Computed values

crystal & symmetry & case & functional & remark & result \\
\hline
ZrS2 & P-3m1 & - & hybrid DFT (HSE06) & - & calculated layer band gap 2.02 eV \\
diamond-cubic germanium & - & silver hopping between interstitial positions, q=+1 & hybrid DFT (HSE06) & - & migration barrier (in all three dimensions) 0.32 eV \\
SrNb2O6 & P21/c & La on Sr's site & r²SCAN with HSE06 band edges & further charges may be stable & unpaired electrons (charge +1) 0.00; unpaired electrons (charge 0) 1 \\
alpha-copper(I) gallium oxide & - & interstitial hydrogen (H_i) & r²SCAN with HSE06 band edges & - & unpaired electrons (charge +1) 0.00; unpaired electrons (charge 0) 1; unpaired electrons (charge -1) 0.00 \\
GdAl0.375Sc0.625O3 & Pnma & random alloy & DFT (r2SCAN) & - & formation energy -3.69 eV/atom \\
monoclinic HfO2 & P21/c & Sr on Hf's site & hybrid DFT (HSE06) & the host may rearrange around Sr_Hf(+1) & net spin moment (charge +1) 1 μB \\
Na4MgTeO6 & #5 & antimony on the tellurium site (Sb_Te), under the most favorable growth conditions for the defect & r²SCAN with HSE06 band edges & further charges may be stable & formation energy with Fermi level at valence band top (charge +1) 0.69 eV; formation energy with Fermi level at valence band top (charge 0) 0.62 eV; formation energy with Fermi level at valence band top (charge -1) 2.62 eV \\
ordered Hf0.5Zr0.5O2 & #7 & complex formed by a zirconium vacancy and silicon on the hafnium site (V_Zr–Si_Hf), alloy with ordered site occupancy & DFT (r2SCAN) & Si_Hf–v_Zr(0) can rearrange into a lower defect; the host may rearrange around Si_Hf–v_Zr(0); Si_Hf–v_Zr can rearrange into a lower defect; v_Zr(0) can rearrange into a lower defect; the host may rearrange around v_Zr(0); v_Zr can rearrange into a lower defect & binding energy (positive if they attract) (Si_Hf(0) + v_Zr(0) → Si_Hf–v_Zr(0)) 0.74 eV \\
GaAl3O6 & P-1 & Al and Ga on each other's sites, charge: 0 & DFT (r2SCAN) & - & energy to exchange two nearby atoms 0.01 eV \\
Ag3F4 & #166 & - & r²SCAN+rVV10 & - & formation energy -1.16 eV/atom \\
SrZrO3 (strontium zirconium trioxide) & #62 & neutral oxygen vacancy (V_O), O-rich growth conditions, 4c site at fractional coordinates (0.48, 0.25, 0.57) & DFT (r2SCAN) & - & formation energy 7.10 eV \\
Cd2SiAs4 & #62 & tellurium on the arsenic site (Te_As), 4c site (0.1, 0.25, 0.96), most favorable growth conditions for this defect & r²SCAN with HSE06 band edges & further charges may be stable & formation energy with Fermi level at valence band top (charge +1) 0.72 eV; formation energy with Fermi level at valence band top (charge 0) 1.48 eV \\
PdAuZn2 & #123 & (0 0 1)-oriented surface, terminated by half a plane of Au, with Zn beneath & DFT (r2SCAN) & - & tensile surface stress averaged over directions 2.6 N/m \\
Mg2Pd3Sn & #164 & (11-20)-oriented surface, Mg2Pd3Sn-terminated, with Mg2Pd3Sn beneath & DFT (r2SCAN) & - & work function 4.33 eV \\
V3GeC & Cmcm & dilute Si solute & DFT (r2SCAN) & it replaces Ge; with a chemical potential of -0.7 eV for the replaced atom & heat of solution from its element -1.14 eV \\
Si2SeS3 & Cm & (40-1) surface, ending in S over Se, from the bulk band edges & r²SCAN+rVV10 & - & ionization potential 6.22 eV \\